First-principles data

1. Rb2NaScI6 (space group Fm-3m): an optimally tuned hybrid (PBE-based, with a spin-orbit correction) computed excess of the least direct gap over the band gap, by the optimally tuned hybrid 0.00 eV
2. Rb7Au3W2O8 (space group P-3m1): an optimally tuned hybrid (PBE-based, with a spin-orbit correction) computed excess of the least direct gap over the band gap, by the optimally tuned hybrid 0.92 eV
3. Mg2TiSiO6 (space group R-3): an optimally tuned hybrid (PBE-based) computed excess of the least direct gap over the band gap, by the optimally tuned hybrid 0.06 eV, tuned share of exact exchange at short range 26.1 %, spread of the Wannier function that it's tuned on 1.00 Å²
4. cubic Sr2MgWO6: an optimally tuned hybrid (PBE-based, with a spin-orbit correction) computed excess of the least direct gap over the band gap, by the optimally tuned hybrid 0.00 eV
5. NaAgTa2O6 (space group R3): an optimally tuned hybrid (PBE-based, with a spin-orbit correction) computed excess of the least direct gap over the band gap, by the optimally tuned hybrid 0.10 eV
6. ordered BaMg0.5Zn0.5S2 (space group Cm): an optimally tuned hybrid (PBE-based, with a spin-orbit correction) computed excess of the least direct gap over the band gap, by the optimally tuned hybrid 0.17 eV
7. CdTc2O7S (space group P3m1): an optimally tuned hybrid (PBE-based, with a spin-orbit correction) computed excess of the least direct gap over the band gap, by the optimally tuned hybrid 0.04 eV
8. ordered Mg0.5Cd0.5S2C2N2 (space group P21): an optimally tuned hybrid (PBE-based, with a spin-orbit correction) computed excess of the least direct gap over the band gap, by the optimally tuned hybrid 0.00 eV
9. La2ZnO4 (space group I4/mmm): an optimally tuned hybrid (PBE-based, with a spin-orbit correction) computed excess of the least direct gap over the band gap, by the optimally tuned hybrid 0.90 eV
10. Si7PH7 (space group P1): an optimally tuned hybrid (PBE-based) computed excess of the least direct gap over the band gap, by the optimally tuned hybrid 0.00 eV, tuned share of exact exchange at short range 27.2 %, spread of the Wannier function that it's tuned on 1.94 Å²
11. Sb2SiO5 (space group C2/c): an optimally tuned hybrid (PBE-based, with a spin-orbit correction) computed excess of the least direct gap over the band gap, by the optimally tuned hybrid 0.19 eV
12. Hg2WO4 (space group C2/c): an optimally tuned hybrid (PBE-based, with a spin-orbit correction) computed excess of the least direct gap over the band gap, by the optimally tuned hybrid 0.14 eV
13. ordered As2Te1.5S1.5 (space group P21): an optimally tuned hybrid (PBE-based, with a spin-orbit correction) computed excess of the least direct gap over the band gap, by the optimally tuned hybrid 0.11 eV
14. TlBiMo2O8 (space group Pccm): an optimally tuned hybrid (PBE-based, with a spin-orbit correction) computed excess of the least direct gap over the band gap, by the optimally tuned hybrid 0.00 eV
15. AlGeSe (space group R-3m): an optimally tuned hybrid (PBE-based, with a spin-orbit correction) computed excess of the least direct gap over the band gap, by the optimally tuned hybrid 0.34 eV
16. ordered CaZr0.5Ti0.5O3 (space group R3): an optimally tuned hybrid (PBE-based, with a spin-orbit correction) computed excess of the least direct gap over the band gap, by the optimally tuned hybrid 0.08 eV
17. Pb2SeBr2 (space group P-3m1): an optimally tuned hybrid (PBE-based, with a spin-orbit correction) computed excess of the least direct gap over the band gap, by the optimally tuned hybrid 0.00 eV
18. ScTeI (space group Pmmn): an optimally tuned hybrid (PBE-based, with a spin-orbit correction) computed excess of the least direct gap over the band gap, by the optimally tuned hybrid 0.03 eV
19. S3O8 (space group Cm): an optimally tuned hybrid (PBE-based) computed excess of the least direct gap over the band gap, by the optimally tuned hybrid 0.03 eV, tuned share of exact exchange at short range 37.1 %, spread of the Wannier function that it's tuned on 0.99 Å²
20. calcite-type InBO3: an optimally tuned hybrid (PBE-based, with a spin-orbit correction) computed excess of the least direct gap over the band gap, by the optimally tuned hybrid 0.51 eV
21. Na2TeO3 (space group P21/c): an optimally tuned hybrid (PBE-based, with a spin-orbit correction) computed excess of the least direct gap over the band gap, by the optimally tuned hybrid 0.06 eV
22. Rb3Ga4AsBr12 (space group I23): an optimally tuned hybrid (PBE-based, with a spin-orbit correction) computed excess of the least direct gap over the band gap, by the optimally tuned hybrid 0.00 eV
23. Na4HgAs2 (space group R-3m): an optimally tuned hybrid (PBE-based, with a spin-orbit correction) computed excess of the least direct gap over the band gap, by the optimally tuned hybrid 0.20 eV
24. CsPbI3 (space group Cmcm): an optimally tuned hybrid (PBE-based, with a spin-orbit correction) computed excess of the least direct gap over the band gap, by the optimally tuned hybrid 0.05 eV
25. RbBS2 (space group R3m): an optimally tuned hybrid (PBE-based, with a spin-orbit correction) computed excess of the least direct gap over the band gap, by the optimally tuned hybrid 0.07 eV
26. CaZnSn (space group F-43m): an optimally tuned hybrid (PBE-based, with a spin-orbit correction) computed excess of the least direct gap over the band gap, by the optimally tuned hybrid 0.16 eV
27. KScO2 (space group R-3m): an optimally tuned hybrid (PBE-based) computed excess of the least direct gap over the band gap, by the optimally tuned hybrid 0.54 eV, tuned share of exact exchange at short range 26.6 %, spread of the Wannier function that it's tuned on 1.15 Å²
28. Mg2ZnTeO6 (space group R3): an optimally tuned hybrid (PBE-based, with a spin-orbit correction) computed excess of the least direct gap over the band gap, by the optimally tuned hybrid 0.15 eV
29. α-ZrNI (space group Pmmn): an optimally tuned hybrid (PBE-based, with a spin-orbit correction) computed excess of the least direct gap over the band gap, by the optimally tuned hybrid 0.00 eV
30. Hg3In2Se5I2 (space group P1): an optimally tuned hybrid (PBE-based, with a spin-orbit correction) computed excess of the least direct gap over the band gap, by the optimally tuned hybrid 0.00 eV
31. BiBr2F (space group Immm): an optimally tuned hybrid (PBE-based, with a spin-orbit correction) computed excess of the least direct gap over the band gap, by the optimally tuned hybrid 0.06 eV
32. LiAsTe2 (space group R-3m): an optimally tuned hybrid (PBE-based, with a spin-orbit correction) computed excess of the least direct gap over the band gap, by the optimally tuned hybrid 0.33 eV